Simulation summary

Calculations on a Zn atom (bonded to 4 O at 1.94 to 2.06 Å) (the higher in coupling of 2 such) in a-InGaZnO4 (low density, 5.24 g/cc) (undefected host, quenched structure no. 4) with HSE06 on r2SCAN geometries (remark: such values missed their lab check; a learned potential made the glass) yield an electric quadrupole interaction constant C_Q(⁶⁷Zn) of 23.1 MHz.